Computed values

rVV10 run on TiMoS2Te2 [P3m1, trigonal] finished: density of electronic states g(E) within roughly 0.2 eV on either side of the Fermi level = 0.410 states/eV per atom, G_VRH = 19.33 GPa, aggregate Young's modulus Y (VRH) = 50.32 GPa, elastic stiffness coefficient c11 = 115.8 GPa, elastic stiffness coefficient c12 = 40.87 GPa, elastic stiffness coefficient c13 = 16.54 GPa